[r2SCAN+rVV10] isolated Co adatom on Cu(100) whose top layer contains Pd at a fraction of 1/4 (remark: the added element's arrangement is assumed): closest Cu separation at the energetically most favourable adsorption site = 2.38 Å, adsorption height at the most stable site, measured from the clean surface's topmost atom = 1.54 Å, Bader charge at the lowest-energy site = 0.23 e, absolute Hirshfeld spin moment of the adatom at its most stable site = 2.16 μB